Calculated properties

A pair made of a Ti atom occupying a Hf lattice site and a Si atom occupying a Hf lattice site (TiHf–SiHf) in polar orthorhombic hafnium(IV) oxide (space group Pca21, no. 29) (charge -3, spin 3/2, about C1 symmetry, nucleus: O with 3 Hf at 2.07 to 2.18 Å, 4.56 Å from the atom with the most spin) was studied in DD-PBE0 on HSE06 geometries (remark: a state with opposed spins is lower; the ground state is unsure; the electron may be partly the host's own), where its isotropic hyperfine parameter a for ¹⁷O equals -7.77 MHz, its uniaxial hyperfine constant b of the oxygen-17 nucleus (A∥ = a + 2b) equals -1.07 MHz, its ¹⁷O quadrupole coupling constant equals 1.66 MHz and its net unpaired spin inside the atomic Voronoi polyhedron equals 0.033 electrons.